Calculated properties

According to GFN1-xTB (tight binding), trigonal TiSSe (P-3m1, #164) (remark: doubtful: it relaxed to a cell whose proportions differ from the given one's by over 8%) has a N(E) within ~0.4 eV of E$_F$ of 0.779 states/eV per atom.